First-principles data

BaCaZn2Ag2 in P-3m1
functional: HSE06
softest optical mode frequency at q = 0 (negative if unstable): 57.25 1/cm

CuBS2 in P21
functional: PBEsol
mean atomic volume: 15 A^3/atom

Au2In2Sn in P-3m1
functional: revTPSS
calculated E_g: 0.0 eV

Be3MgN6P2 in P1
functional: PET-OMAD-S (machine-learned potential)
mean atomic volume: 9 A^3/atom

Al3B2As5 in Imm2, on the lattice of Ga3B2As5
functional: HSE06
calculated E_g: 1.4 eV

Ca2MgNP in P4/mmm
functional: PET-OMAD-S (machine-learned potential)
mean atomic volume: 18 A^3/atom

HfTi4Mn in C2/m
functional: r²SCAN
formation energy per atom: 0.0 eV/atom

La3YO in Pm-3m
functional: PBEsol
G_H: 32.90 GPa
Young's modulus (Voigt–Reuss–Hill average): 82.96 GPa
second-order elastic constant C11: 92.16 GPa
second-order elastic constant C12: 40.68 GPa
second-order elastic constant C44: 38.76 GPa
direction-averaged Drude plasma frequency: 4.163 eV